Calculated properties

lithium niobate-type ZnGeO3, -2.4% biaxial strain in the (11-20) plane
functional: DFT (r2SCAN)
E_onset (α = 10 μm⁻¹): 4.526 eV
589 nm reflectivity: 11.87 %
index of refraction n for 589 nm light: 2.051
extinction coefficient k at 589 nm: 0.000
index of refraction n for 193 nm light: 2.346
extinction coefficient k at 193 nm: 0.421

RbScGaF7 (space group Amm2)
functional: evGW0@r²SCAN
E_onset (α = 10 μm⁻¹): 10.67 eV
589 nm reflectivity: 3.083 %
index of refraction n for 589 nm light: 1.426
extinction coefficient k at 589 nm: 0.000
index of refraction n for 193 nm light: 1.484
extinction coefficient k at 193 nm: 0.000

CuPN2 (space group I-42d), +2.4% biaxial strain in the (001) plane
functional: DFT-PBEsol
E_onset (α = 10 μm⁻¹): 2.987 eV
589 nm reflectivity: 23.16 %
index of refraction n for 589 nm light: 2.855
extinction coefficient k at 589 nm: 0.029
index of refraction n for 193 nm light: 2.461
extinction coefficient k at 193 nm: 0.810

CdSnBr6 (space group R-3)
functional: DFT-PBEsol
E_onset (α = 10 μm⁻¹): 1.835 eV
589 nm reflectivity: 23.43 %
index of refraction n for 589 nm light: 2.594
extinction coefficient k at 589 nm: 0.797
index of refraction n for 193 nm light: 1.871
extinction coefficient k at 193 nm: 1.326

CaNiF6 (space group R-3)
functional: M06-2X
E_onset (α = 10 μm⁻¹): 8.612 eV
589 nm reflectivity: 4.009 %
index of refraction n for 589 nm light: 1.501
extinction coefficient k at 589 nm: 0.000
index of refraction n for 193 nm light: 1.633
extinction coefficient k at 193 nm: 0.000

Mg3ZnSeTe3 (space group P3m1)
functional: DFT (r2SCAN)
E_onset (α = 10 μm⁻¹): 3.386 eV
589 nm reflectivity: 20.41 %
index of refraction n for 589 nm light: 2.648
extinction coefficient k at 589 nm: 0.022
index of refraction n for 193 nm light: 1.905
extinction coefficient k at 193 nm: 2.142

BaCo2F6 (space group P-31m)
functional: HSE12
remark: doubtful: the run may have ended in a false, metastable or unconverged electronic or spin state
E_onset (α = 10 μm⁻¹): 7.268 eV
589 nm reflectivity: 3.825 %
index of refraction n for 589 nm light: 1.486
extinction coefficient k at 589 nm: 0.000
index of refraction n for 193 nm light: 1.613
extinction coefficient k at 193 nm: 0.007

LuSiO (space group R-3m)
functional: hybrid DFT (HSE06)
E_onset (α = 10 μm⁻¹): 2.425 eV
589 nm reflectivity: 31.36 %
index of refraction n for 589 nm light: 3.541
extinction coefficient k at 589 nm: 0.121
index of refraction n for 193 nm light: 1.606
extinction coefficient k at 193 nm: 1.960